{"formula": "MgHf4Zn", "sg": "P4/mmm", "case": "(110) surface, 8.9 Å film", "xc": "HSE06 hybrid DFT", "remark": "doubtful: it includes the strain energy of another functional's geometry", "surface formation energy [J/m²]": 1.87}
{"formula": "K2Rh2Se3S", "sg": "Cm", "xc": "HSE06 hybrid DFT", "average distance from Se to its 3 nearest neighbors [Å]": 2.505, "average distance from S to its 3 nearest neighbors [Å]": 2.438}
{"formula": "AsIn₅NP₃", "sg": "R3m", "xc": "DFT (PBEsol)", "remark": "without LO-TO splitting", "ω_max(Γ) [cm⁻¹]": 495}
{"formula": "RuSc₂Zn₄", "sg": "P4/nmm", "xc": "PET-OMat-S (machine-learned potential)", "bulk modulus [GPa]": 98}
{"formula": "GaO₃Sc", "sg": "C2/c", "case": "(001) face, 7.9 Å film", "xc": "HISS", "IP [eV]": 7.89}
{"formula": "La₅OSi₃", "sg": "Fmmm", "xc": "r2SCAN+D3(BJ)-ATM", "density of states within about 0.4 eV of the Fermi energy [states/eV per atom]": 0.778}
{"formula": "SeTe₇Zn₈", "sg": "P3m1", "case": "neutral missing tellurium atom (v_Te) (site 2 of 7), 48-atom cell, from the pure elements", "xc": "r2SCAN+D3(BJ)-ATM", "remark": "doubtful: it includes the strain energy of another functional's geometry", "formation energy E_f [eV]": 3.56}
{"formula": "Si₈Ti₃V", "sg": "C2", "case": "silicon-site gallium (Ga_Si) (site 5 of 6), 1 in 24", "xc": "BEEF-vdW", "density of states within about 0.4 eV of the Fermi energy [states/eV per atom]": 0.366}
{"formula": "orthorhombic BeSiN2", "sg": "Pna21", "case": "In substituting for Si, 1 in 8", "xc": "TASK", "M_tot per cell [Bohr magnetons]": 1, "maximum local spin moment [Bohr magnetons]": 0.221}
{"formula": "Pd9GaSn2", "sg": "I4mm", "case": "neutral Pd vacancy (site 4 of 6), 24-atom cell", "xc": "DFT (PBEsol)", "density of states within about 0.4 eV of the Fermi energy [states/eV per atom]": 0.410}
{"formula": "Sn2Ge3S2Se3", "sg": "Cm", "xc": "MACE-MPA-0 (machine-learned potential)", "polycrystalline shear modulus in the Voigt-Reuss-Hill approximation [GPa]": 13.52, "modulus of elasticity (Hill average) [GPa]": 35.66, "Poisson's ratio (Voigt–Reuss–Hill average)": 0.319, "polycrystalline P-wave velocity [km s⁻¹]": 3.137, "S-wave velocity of the polycrystalline material [km s⁻¹]": 1.617, "elastic-constant Debye temperature TD [K]": 186.1}
{"formula": "Sn5SiGe6", "sg": "P1", "xc": "DFT (PBEsol)", "density of states within about 0.4 eV of the Fermi energy [states/eV per atom]": 0.116}
{"formula": "Al₄O₂PbTi₁₁", "sg": "P4mm", "case": "middle pair", "xc": "PBEsol+DMFT", "largest long-lived d-shell local moment in the paramagnetic state [Bohr magnetons]": 0.277, "largest instantaneous d-shell moment m_inst [Bohr magnetons]": 1.663}
{"formula": "InMg₉Sn₂", "sg": "P4/mmm", "xc": "rMS-RPBEl", "density of states within about 0.4 eV of the Fermi energy [states/eV per atom]": 0.388}
{"formula": "Sn2BiSbTe5", "sg": "Cm", "case": "(010) surface, 9.3 Å film", "xc": "r2SCAN meta-GGA", "surface formation energy [J/m²]": 0.23}
{"formula": "triiron silicide", "sg": "Fm3̄m", "case": "iron-site aluminum (Al_Fe) (next to 8 Fe), 1 in 24", "xc": "DFT (PBEsol)", "substitutional energy [eV]": -0.51}